First-principles data

| crystal | symmetry | system | functional | remark | CBM effective mass [m0] |
|---|---|---|---|---|---|
| VInNa4O6 | Cm, #8 | - | PBEsol | doubtful | 0.99 |
| ordered HfSi1.5Ge0.5N4 | Cm, #8 | - | PBE | - | 0.36 |
| ordered W0.5Mo0.5S0.5Se1.5 | Cm, #8 | 2D sheet, 1-layer slab | r2SCAN+D3(BJ) | - | 0.43 |
| BiAgOCl2 | Cmcm, #63 | 2D sheet, 1-layer slab | r2SCAN+D3(BJ) | - | 0.47 |
| BiAgK2 | Cmcm, #63 | - | PBE+D3(BJ) | - | 0.18 |
| 2H-WTe2 | P63/mmc | sheet, 3 layers | MS2 | - | 0.44 |
| SrTe2O6 | Cmcm, #63 | - | r2SCAN | - | 1.16 |
| Cd4ZnMgO6 | Cm, #8 | - | LAK | - | 0.18 |
| ordered AlAs0.25Sb0.75 | R3m, #160 | - | PBE+D3(BJ) | - | 0.11 |
| SnGeSi4 | Imm2, #44 | - | GLLB-SC | doubtful | 0.27 |
| HgCd2S2Se | P3m1, #156 | - | GLLB-SC | - | 0.08 |
| ScSb3Se2Te4 | Pm, #6 | - | rev-vdW-DF2 | - | 0.24 |